DFT results

- Zn3Ge2Sb4 (space group P-43m): r2SCAN+D4 volume 26.9 Å³/atom
- Lu2MoFe3 (space group P63/mmc): r2SCAN volume 16.5 Å³/atom
- AlZnCo2 (space group Fm-3m): r2SCAN volume 11.5 Å³/atom
- Be3Sb2P4 (space group P-3m1): r2SCAN+rVV10 volume 19.0 Å³/atom
- AlZnGeN3 (space group P21): r2SCAN volume 11.0 Å³/atom
- PbGa8As6Te (space group F-43m): r2SCAN volume 24.8 Å³/atom
- RuMnZr4O (space group F-43m): r2SCAN volume 17.0 Å³/atom
- TlPm2CaN (space group P4/mmm): r2SCAN+rVV10 volume 23.9 Å³/atom